Calculated properties

[rev-vdW-DF2] CH2C(O)CHCO adsorbed on Ru(0001): minimum adsorbate–surface C–Ru distance = 2.09 Å, minimum adsorbate–surface O–Ru distance = 2.02 Å, r_max(C–H), adsorbate-internal bonds = 1.10 Å, longest intra-adsorbate C-C bond length = 1.46 Å, r_max(C–O), adsorbate-internal bonds = 1.32 Å
[RPBE on r²SCAN+rVV10 geometries] wurtzite-phase Zn₀.₆₇Mg₀.₃₃O (0001) layer between two grounded N-terminated TaN (111) contacts, 8 cation planes in the film, cation-ordered with zigzag chains of the minority species, lattice mismatch taken up by straining the rock-salt TaN, sharp-interface monodomain model (remark: not checked against measurements; an electrode reconstructed; sensitive to the k-mesh; carriers spilled into the film in r2SCAN+rVV10, so barriers and fields reflect a pinned band edge, not the interface): out-of-plane electric field in the film (negative when opposite to the polarization) = 2.9 MV/cm
[LAK] Cu5 K2 Te5 (space group Cmcm), r2SCAN-optimized geometry with lattice parameters a < b < c (remark: without dispersion, so weakly bound layers or chains may lie too far apart): ⟨vF⟩ = 5.44 ×10⁵ m/s
[PBEsol + Landauer transport] interstitial carbon impurity at the Σ17 asymmetric grain boundary (1 5̄ 5)/(7̄ 1̄ 1) in body-centred cubic molybdenum, misorientation angle 61.9°, MLIP stability rank 34/64 (rank 1 most stable), solute coverage 0.71 atoms/nm² (remark: the same calculation in r2SCAN missed its lab check on pure metals' clean boundaries; may depend on the cell's size): added area-specific resistance vs. the undoped boundary = -0.018 fΩ m², areal resistance = 0.881 fΩ m², mean electron reflection probability for incidence from the (1 5̄ 5) grain = 51.1 %, mean electron reflection probability for incidence from the (7̄ 1̄ 1) grain = 53.5 %, G/A (Landauer) = 0.5936 ×10¹⁵ S/m²
[B2GP-PLYP-D3(BJ)//ωB97X-D3(BJ)] dissociative (e,2e) reaction of gas-phase SiH₂Cl₂ leading to neutral SiHCl₂ and the H⁺ ion (remark: not checked against measurements): thermodynamic threshold energy at 0 K = 17.37 eV
[DFT-r2SCAN] InGaZnO₄ in a low-density amorphous state at 5.53 g/cm³, O atom (bonded to 1 Ga and 2 Zn at 1.83 to 1.96 Å), quenched structure 2, no defects (remark: such values missed their lab check; a learned potential made the glass): NQCC C_Q for ¹⁷O = 3.04 MHz, ηQ = 0.43
[DFT-HSE06] wurtzite aluminum nitride, interstitial Al (Alᵢ), charge 0, spin 1/2, about Cs symmetry, nucleus: Al with 4 N at 1.89 to 2.12 Å and 1 Al at 2.48 Å, 3.0 Å from the atom with the most spin, mean of 2 alike (remark: the isotropic part lacks core polarization): ²⁷Al isotropic hyperfine coupling constant = 33.2 MHz, ²⁷Al anisotropic hyperfine constant b (A∥ = a + 2b) = 8.59 MHz
[HSE06 (partly with r²SCAN force constants) + T-matrix and Boltzmann transport] zinc-blende silicon carbide, substitutional Na impurity at the Si site (Na_Si), RTA at 300 K, 1×10^20 uncharged defects per cm³, each with 3 unpaired electrons (remark: the same calculation in r2SCAN missed its lab check; leaves out scattering by the defect's spin or reorientation; may not be converged in the phonon mesh; the change in the bonds probably reaches beyond the atoms calculated; from a small supercell, whose images affect the defect strongly): phonon frequency f_50 at 50% of the accumulated κph = 2.1 THz, phonon mean free path Λ corresponding to a normalized cumulative thermal conductivity of 50% = 2300 nm